{"formula": "yttrium bismuth fluoride (YBi2F11)", "sg": "Ibam", "xc": "r²SCAN", "mean Bader charge (Y) [e]": 2.46, "mean Bader charge (Bi) [e]": 2.66, "mean Bader charge (F) [e]": -0.71}
{"formula": "lithium copper vanadium oxide (Li3CuV4O12)", "sg": "C2", "xc": "r2SCAN shifted to the HSE06 gap", "calculated onset above band gap [eV]": 0.03, "onset of direct absorption at 10 per μm [eV]": 2.08, "direct absorption at 589 nm [per μm]": 15, "efficiency of an ideal solar cell 0.5 μm thick by direct absorption [%]": 22.9}